First-principles data

Calculations on a C atom (bonded to 1 C at 1.47 Å and 3 Si at 1.79 to 1.82 Å; bonded to the added C; 7.3 Å into the 4H-SiC from the interface) at interstitial C (charge -2; 6.5 Å into the 4H-SiC from the interface) in a stack of SiO2/4H-SiC(11-20) interface with HSE06 hybrid DFT (remark: one small model of the interface) yield an intrinsic-atomic-orbital (IAO) charge of C (ground state) of -0.89 e.